Simulation summary

Q: What does rev-vdW-DF2 give for PF₃ adsorbed on silicon-terminated IrSi(011) (lattice axes b < a < c) with a precoverage of 16.5 Si per nm² (slab cell with a surface area of 1.57 nm²)?
A: The longest F-P bond length within the adsorbate is 1.60 Å.

Q: What does RPBE give for 4-atom Zn nucleus on a Rh(111) substrate (best structure from the search, no reaction with the substrate) (remark: the same calculation in r2SCAN+rVV10 missed its lab check; a larger cell may hold a lower, longer shape)?
A: The binding energy per atom against isolated adatoms (positive if bound) is 0.06 eV, the energy to detach one atom as an isolated adatom is 0.07 eV, the energy per atom relative to the bulk metal is -0.55 eV, the binding energy per atom against free atoms (positive if bound) is 1.29 eV and the energy to split into adsorbed clusters of 2 and 2 atoms is 0.17 eV.

Q: What does r2SCAN+rVV10 on rescaled r2SCAN geometries give for interstitial P in Ti2N [P42/mnm] (P takes a site of N and pushes that atom out, under 1 bar of P2, if no compound forms) (remark: not checked against measurements; the lowest interstitial has a host atom off its site, which may take a high barrier to reach; in the undisturbed crystal it would dissolve less, bind to vacancies more strongly and perhaps move faster)?
A: The log10 of the solubility in P atoms per host atom (800 °C) is -2.4.

Q: What does harmonic transition-state theory on RPBE//rev-vdW-DF2 give for the reaction N2H4* → 2 NH2* on Mo(321) precovered with 1.2 PhEt per nm² (1.67 nm² cell, PhEt: ethylbenzene)?
A: The log10 of the forward rate constant in s⁻¹ (200 °C) is 12.9, the log10 of the forward rate constant in s⁻¹ (300 °C) is 13.0, the log10 of the forward rate constant in s⁻¹ (400 °C) is 13.1 and the log10 of the backward rate constant in s⁻¹ (300 °C, per site at unit coverages) is -20.9.

Q: What does rev-vdW-DF2 give for SiH₃Cl(ads) → SiH₃(ads) + Cl(ads) over Cp-precovered (1.9 per nm²) Co/Si-terminated CoSi(100) (slab cell with a surface area of 1.56 nm²) (remark: this method missed its lab check on clean surfaces' barriers; the barrier may be too high, as the path starts above the reactants' lowest state)?
A: The reverse activation barrier from the separately adsorbed products is 0.68 eV and the energy of the transition state relative to the gas-phase reactant is -1.09 eV.

Q: What does rev-vdW-DF2 give for an ordered monolayer of the carboxylic acid C11H5F17O2 (R-COOH → RCOO* + H*, R = 1H,1H,2H,2H-perfluorodecyl, H* on a surface anion) on uncovered (110) surface of GeO₂ with the rutile structure (2.24 molecules per square nanometre, with 2 in the computational cell) (remark: not checked against measurements; sensitive to the slab's thickness)?
A: The reaction energy per molecule (from the uncoated surface and the gas, negative if favourable) is -2.76 eV and the reaction energy per area (from the uncoated surface and the gas, negative if favourable) is -6.2 eV/nm².

Q: What does HSE06 hybrid DFT give for In at the Hf position paired with N at the O position (In(Hf)–N(O)) in monoclinic HfO₂ (charge -1, spin 1/2, on the O site with 3 Hf at a mean 2.08 Å, about C1 symmetry, nucleus: O with 3 Hf at 2.04 to 2.15 Å, 2.77 Å from the atom with the most spin) (remark: this charge is never the stable one)?
A: The principal ¹⁷O hyperfine value (smallest in size) is -7.18 MHz, the principal ¹⁷O hyperfine value (middle in size) is -7.46 MHz, the principal ¹⁷O hyperfine value (largest in size) is -24.2 MHz and the core-polarization part of the isotropic ¹⁷O hyperfine coupling is 4.47 MHz.

Q: What does r2SCAN+rVV10 give for a single Mo adatom on Al(111) with Cu in a quarter of its top layer (remark: not checked against measurements; the adatom is metastable, as it's lower once it enters or rearranges the surface; it may sink or react before it hops; the adatom is partly embedded, or the surface buckles under it; functionals disagree on its spin; the added element's arrangement is assumed)?
A: The hopping diffusion barrier in the easiest direction is 1.122 eV and the barrier for exchange with a surface atom is 0.000 eV.